{"formula": "NaVOCl4", "sg": "C2, #5", "xc": "rVV10", "formation energy [eV per atom]": -1.72}
{"formula": "HfTi2GeO8", "sg": "Immm, #71", "xc": "DFT-r2SCAN", "density [g/cm³]": 6.157, "mean distance to the nearest neighbour [Å]": 1.931, "lattice constant a [Å]": 6.030, "lattice constant b [Å]": 6.478, "lattice constant c [Å]": 6.557, "mean distance from the Ti site to its 6 nearest neighbours [Å]": 1.966}
{"formula": "Ga2AlP3", "sg": "I-4m2, #119", "case": "+1.5% biaxial strain in the (001) plane", "xc": "DFT-r2SCAN", "strain normal to the (001) plane [%]": -1.351}
{"formula": "BaSr3Ni4Si4", "sg": "I4mm, #107", "case": "at 3 GPa", "xc": "DFT-r2SCAN", "remark": "without LO-TO splitting", "highest zone-center phonon [cm⁻¹]": 342}